Computed values

[PET-OMAD-S (machine-learned potential)] ordered Al0.5In0.5N in Pm, Pm site ordering, fraction of unlike pairs = 56% (remark: doubtful: the cells may differ in a second way, such as a distortion that only some of them made, so their differences needn't come from the stated change): E_f = -0.47 eV atom⁻¹
[GGA-PBE] ordered Ga0.75Al0.25P0.75As0.25 in Amm2: E_f = -0.44 eV atom⁻¹
[MACE-MPA-0 (machine-learned potential)] Ag2PbGeSe4 in Ama2: E_f = -0.29 eV atom⁻¹
[GGA-PBE] AlZnMn2 in P4/mmm (remark: doubtful: it includes the strain energy of another functional's geometry): E_f = -0.09 eV atom⁻¹
[MACE-MPA-0 (machine-learned potential)] CeO2 in P42/mnm: E_f = -3.51 eV atom⁻¹ [experimental value: CeO2 (Fm-3m): formation enthalpy -1088.7 kJ/mol (298 K)]
[LDA] Al2CuNi in P4/mmm (remark: doubtful: it includes the strain energy of another functional's geometry): E_f = -0.46 eV atom⁻¹
[r²SCAN] Nowotny–Juza ZnLiAs (remark: doubtful: it includes the strain energy of another functional's geometry): E_f = -0.64 eV atom⁻¹
[PET-OMAD-S (machine-learned potential)] In4C2Sn in R3m (remark: doubtful: it includes the strain energy of another functional's geometry): E_f = 0.75 eV atom⁻¹
[GGA-PBEsol] IrRu in P-6m2: E_f = -0.03 eV atom⁻¹
[GGA-PBEsol] Rb2PdI6 in Fm-3m: E_f = -0.97 eV atom⁻¹
[LDA] W3Nb3PtAg in Pmmm: E_f = 0.09 eV atom⁻¹
[PET-OMat-S+D3(BJ) (machine-learned potential)] BeCd2SeTe2 in P3m1: E_f = -0.37 eV atom⁻¹
[GGA-PBEsol] Na5In3O4 in Pmm2 (remark: doubtful: it includes the strain energy of another functional's geometry): E_f = -1.02 eV atom⁻¹
[PET-MAD-S 1.6 (machine-learned potential)] GeBi2S2Te2 in I-4m2: E_f = -0.09 eV atom⁻¹
[r²SCAN] K6CTe in P-6m2 (remark: doubtful: it includes the strain energy of another functional's geometry): E_f = 0.20 eV atom⁻¹
[PET-OMat-S (machine-learned potential)] ordered Cd0.5Hg0.5S0.5Se0.5 in Pmm2: E_f = -0.39 eV atom⁻¹